Calculations on Ga7Ta5O10 (#65) with the learned potential PET-MAD, at its own relaxed structure and not DFT's yield an equilibrium volume predicted by a machine-learned interatomic potential of 16.32 A^3/atom, an E_f (MLIP energies, MLIP-relaxed geometries) of -1.862 eV per atom and a machine-learned force field energy above the hull of competing phases at MLFF-optimised geometries of 149 meV per atom.

With r²SCAN, we obtain for VWN3 (#186) a mass per unit volume of 8.46 g/cc, a decomposition energy ΔEd (compound minus competing phases) of 435 meV per atom, a cohesive energy per atom of 5.79 eV per atom and a density of states at the Fermi level of 0.36 per eV per atom.

Calculations on InWO (#147) with r²SCAN+rVV10 yield a V/N of 17 A^3/atom.

Calculations on the (121) surface plane of TlAgHg2Si2O2F12 (#1) with r²SCAN yield a surface energy per unit area of 0.4 J m⁻².

Calculations on SrFeZnGeAs (#129) with r²SCAN yield a formation energy of -0.5 eV per atom.

Calculations on HfTaMoSe6 (P-1) with r²SCAN+rVV10 yield a mass per unit volume of 7.46 g/cc, a decomposition energy ΔEd (compound minus competing phases) of 74 meV per atom and a cohesive energy per atom of 5.15 eV per atom.

Calculations on TmScMn2C2 (#115) with r²SCAN yield a formation energy of -0.4 eV per atom.

With r²SCAN, we obtain for MoCr2Al8 (C2/m) a shear modulus of 61.6 GPa and a Young's modulus of elasticity of 156 GPa.

Calculations on HoGaBr6 (#15) with r²SCAN+rVV10 yield a formation energy of -1.5 eV per atom.

With r²SCAN, we obtain for CaAl2S4 (P2/c) a formation energy of -1.6 eV per atom.

Calculations on La2VO5 (#14) with r²SCAN+U (remark: the magnetic order is undecided) yield a maximum on-site magnetic moment of 0.75 μB, a Js of 0.00 T and an energy gain of the FM state over the most stable alternative spin configuration of 0.0 meV per magnetic atom.

Calculations on CeCoC (#14) with r²SCAN yield a shear modulus of 39 GPa and a Young's modulus of elasticity of 105 GPa.

Calculations on Ti4VCo2B12 (Immm) with r²SCAN yield a computed band gap Eg of 0.0 eV.

With r²SCAN+U, we obtain for Ti2Si2O7 (#2) a formation energy of -3.1 eV per atom.

With r²SCAN, we obtain for AlHfVO6 (#8) a mass per unit volume of 6.05 g/cc, a decomposition energy ΔEd (compound minus competing phases) of 75 meV per atom and a cohesive energy per atom of 6.62 eV per atom.

With r²SCAN+rVV10, we obtain for Ba2OSe (Pmmn) a V/N of 29 A^3/atom.